Calculated properties

Ru(0001) with one hcp-bound O atom per four top-layer Ru atoms (2×2 periodicity), intact adsorbed AlCl3, surface coverage 0.99 nm⁻²; r2SCAN on r2SCAN+rVV10 geometries; work function with the adsorbate: 5.91 eV
adsorbate-free Rh(111), adsorbed product of the step MoO2Cl2 → MoO2Cl* + Cl*, surface coverage 1.01 nm⁻²; r2SCAN on r2SCAN+rVV10 geometries (remark: the product may have lower forms); work function with the adsorbate: 5.43 eV
adsorbate-free Cu(111), intact adsorbed NH2, surface coverage 1.14 nm⁻²; r2SCAN on r2SCAN+rVV10 geometries; work function with the adsorbate: 4.42 eV
bare C54-phase TiSi2(001), intact adsorbed CoCp2, surface coverage 0.64 nm⁻²; r2SCAN on r2SCAN+rVV10 geometries (remark: the thin slab distorts; the surface is metastable, as it has a lower form; partly dissociated, with a bond stretched by over 18%); work function with the adsorbate: 3.72 eV
Ir(111) surface with a 1/4 ML (2×2) oxygen overlayer in fcc hollow sites, reacted CF3COOH (split into C2F3O2 (on Ir) and H (on O)), surface coverage 0.98 nm⁻²; r2SCAN on r2SCAN+rVV10 geometries (remark: other products may be lower); work function with the adsorbate: 5.76 eV
clean (110) surface of RuAl, reacted SiH2(NMe2)2 (split into C4H12N2Si (on Al and Ru) and 2 × H (on Ru)), surface coverage 1.00 nm⁻²; r2SCAN on r2SCAN+rVV10 geometries (remark: other products may be lower); work function with the adsorbate: 3.82 eV
adsorbate-free Mo(110), intact adsorbed InMe3, surface coverage 0.89 nm⁻²; r2SCAN on r2SCAN+rVV10 geometries (remark: partly dissociated, with a bond stretched by over 18%; at best metastable, as a reacted form is lower); work function with the adsorbate: 4.43 eV
clean (110) surface of NiAl, intact adsorbed HNEt2, surface coverage 1.08 nm⁻²; r2SCAN on r2SCAN+rVV10 geometries; work function with the adsorbate: 3.52 eV